Crystal & Symmetry & System & Functional & Remark & Mean electron mass [m_e] & expt. \\
\hline
HfTiO4 & P21 & - & LDA & doubtful & 2.20 & - \\
tetragonal Al$_{2}$InScN$_{4}$ & I$\bar{4}$ & - & LDA & - & 0.34 & - \\
trigonal GaIn$_{3}$Se$_{2}$S$_{2}$ & P3m1 & (0001) in-plane biaxial strain of -2% & PBE+D3(BJ) & - & 0.13 & - \\
rhombohedral AlGa$_{2}$ScO$_{6}$ & R3 & applied [11$\bar{2}$0]–[1$\bar{1}$00] shear of +1.2% & revPBE & - & 0.37 & - \\
hexagonal NbInC$_{2}$ & P6$_{3}$mc & - & WC & - & 0.49 & - \\
rock-salt CsI & - & +3% equibiaxial strain in (001), other strain components zero & r²SCAN & - & 0.37 & unstrained CsI (CsCl type, Pm-3m): electron mass 0.42 m_e (band mass, not polaron mass) \\
Ge2SbInS5 & P3m1 & - & rev-vdW-DF2 & - & 0.43 & - \\
hexagonal BaLaPI$_{2}$ & P$\bar{6}$m2 & external pressure of 6 GPa & r²SCAN+rVV10 & doubtful: the gap is so narrow that the bands may be inverted & 1.96 & - \\